formula	space group	system	functional	remark	result
amorphous CuAl2 (a-CuAl2)	-	quenched from the melt	PBEsol	a learned potential made the glass	density of states at the Fermi level 0.34 states/(eV atom); energy above the I4/mcm crystal 0.119 eV/atom
hydroxylated m-ZrO2(-111) surface (4.5 bridging OH/nm²)	-	reaction MoCl5 → MoCl4* + Cl* at a full inhibitor layer of acetic acid (bound by AcOH + OH* → C2H3O2* + H2O; 4.5 per nm²), less one molecule per cell,, A = 1.33 nm² per cell	rev-vdW-DF2//r2SCAN+rVV10	not checked against measurements; a higher saddle may lie on the way; an unconfirmed saddle	transition-state energy (relative to the separated reactants) -0.09 eV; activation barrier (from the adsorbed state) 0.74 eV; shift of the transition-state energy by the inhibitor (inhibited less uninhibited surface, each at its best site) 2.39 eV
amorphous SiO2 with a methylated surface, used as a model of SiOCH, having 2.8 Si-CH3 and 1.4 OH per square nanometer	-	reaction nPrCOOH → C4H7O2* + H* (by O-H scission, opening one of the surface's Si-O bonds; nPrCOOH = butanoic acid), A = 1.45 nm² per cell	ωB97M-V//r2SCAN+rVV10	not checked against measurements; one patch of a glass that a learned potential made; the slab may have a lower form	reaction energy (from the separated reactants to the adsorbed products) -0.11 eV
a-SiCN:H with 21 at.% H (modeled as Si46N32C26H28)	-	reaction Si-C + HF → Si-F + H-C of one molecule with one Si-C bond, at one typical 1.88 Å bond of the attacked SiC4 unit, leaving-group C attached to 1 H and 3 Si, its other bonds at 92°, 113° and 137° to this one	r2SCAN+rVV10	the glass is a bond-switching model; this glass's gap and easiest reactions may be those of defects	zero-point correction to the energy of the molecule beside the bond before it reacts (relative to the free gas and the empty glass) 0.05 eV; zero-point correction to the reaction energy (from the free gas and the empty glass) 0.10 eV
pristine molybdenum (110) substrate	-	surface Mo atom (bonded to 10 Mo, and to N of the adsorbate; level with the adsorbate-free surface's top heavy atom) beside intact adsorbed trisilylamine, surface coverage 0.89 nm⁻²	r2SCAN ΔSCF on r2SCAN+rVV10 geometries	its lab check passed, but had no case like this; partly dissociated, with a bond stretched by over 18%; at best metastable, as a reacted form is lower	core-level Mo 3d5/2 binding energy (from the Fermi level, calibrated to one measured line) 227.82 eV; core-level Mo 3d5/2 binding-energy shift (relative to the substrate's own line) -0.07 eV; initial-state part of the Mo 3d5/2 shift (relative to the substrate's own line) 0.04 eV; final-state (screening) part of the Mo 3d5/2 shift (relative to the substrate's own line) -0.11 eV
low-density a-InGaZnO4 (ρ = 5.53 g/cm³)	-	Zn atom (bonded to 4 O; to 5 O without the defect; 2.25 Å from the defect) at an O vacancy (charge 0; the missing O was bonded to 1 Ga and 3 Zn; nearest metals Zn at 1.7 Å, Ga at 1.8 Å, Zn at 2.2 Å, Zn at 3.3 Å and Zn at 3.5 Å)	HSE06 on r2SCAN geometries	such values missed their lab check; a learned potential made the glass	quadrupole coupling C_Q of ⁶⁷Zn -34.8 MHz
isolated neutral Hg–Bi diatomic system	-	putative electronic ground state	scalar-relativistic r2SCAN	-	highest occupied orbital energy (2.8 Å apart) -4.67 eV; highest occupied orbital energy (3 Å apart) -4.85 eV
isolated neutral Au–Pb diatomic system	-	lowest state found, impact parameter b = 0, vs. E_cm	scalar-relativistic ωB97M-V	not checked against measurements; lacks spin-orbit coupling, which matters here	distance of closest approach (at 1 eV) 2.069 Å; distance of closest approach (at 3 eV) 1.980 Å; distance of closest approach (at 10 eV) 1.809 Å; distance of closest approach (at 30 eV) 1.595 Å; distance of closest approach (at 100 eV) 1.324 Å
beta-silicon nitride	P63/m, #176	O(i)-V(Si) pair, charge +3, spin 1/2, about C1 symmetry, nucleus: Si with 4 N at 1.71 to 1.89 Å, 2.91 Å from the atom with the most spin	DD-PBE0 on HSE06 geometries	the isotropic part lacks core polarization	isotropic ²⁹Si hyperfine coupling a -9.52 MHz; axial ²⁹Si hyperfine coupling b (A∥ = a + 2b) -2.20 MHz
Ru(0001)-(2×2)-O (0.25 ML, hcp sites)	-	H2 adsorbed, lateral cell area 1.01 nm², under 10 Pa of gas	transition-state theory on rev-vdW-DF2//r2SCAN+rVV10	not checked against measurements	log10 of the equilibrium fractional coverage by the intact molecule, ignoring reactions (250 °C) -5.1
surface reaction Nb(CH3)* + H* → Nb* + CH4* on the Si-terminated NbSi2(10-12) surface	-	-	harmonic transition-state theory on RPBE//rev-vdW-DF2	the surface itself rearranges; the saddle is only one stage's, and another may be higher; DFT didn't follow the whole path	log10 of the forward rate constant in s⁻¹ (200 °C, per site at unit coverages) 1.2; log10 of the forward rate constant in s⁻¹ (300 °C, per site at unit coverages) 3.1; log10 of the forward rate constant in s⁻¹ (400 °C, per site at unit coverages) 4.5; log10 of the backward rate constant in s⁻¹ (300 °C, per site at unit coverages) 4.3
adsorbed layer of atomic carbon on MoSi2(110) (tetragonal phase, Mo/Si-terminated)	-	in-plane cell area 1.25 nm²	rev-vdW-DF2	lies above a mixture of thinner and denser layers in rev-vdW-DF2	work function (4.8 per nm²) 5.44 eV; mean Bader charge per adsorbate (4.8 per nm²) -2.03 e
amorphous InGaZnO_x (In/Ga/Zn molar ratio 10/1/1)	-	In atom (bonded to 6 O; 3.71 Å from the defect) at an O vacancy (charge +2; the missing O was bonded to 3 In; nearest metals In at 2.1 Å, In at 2.3 Å, In at 2.5 Å, In at 2.9 Å and In at 3.4 Å)	HSE06 on r2SCAN geometries	such values missed their lab check, which had only other elements; a learned potential made the glass	quadrupole coupling C_Q of ¹¹⁵In 142 MHz
gaseous trimethylaluminium (AlMe3)	-	Al atom (bonded to 3 C), isolated-molecule calculation	r2SCAN+rVV10	-	bond length Al-C 1.95 Å
Si(100)-(2×1), with one H on each dimer atom	-	bis(cyclopentadienyl)dihydridomolybdenum adsorbed, 1.18 nm² cell	r2SCAN+rVV10	-	change in the cell's dipole moment on adsorption (positive if its positive end points outward) -0.11 e Å; zero-point correction to the adsorption energy 0.01 eV; harmonic entropy of adsorption (250 °C, 1 bar) -173 J/(mol K)
the gas-phase dissociative ionization e⁻ + Mo(NMe2)3 → Mo(NMe2)2⁺ + NMe2 + 2 e⁻	-	-	B2GP-PLYP-D3(BJ)//ωB97X-D3(BJ)	not checked against measurements	thermochemical threshold energy at 0 K 8.93 eV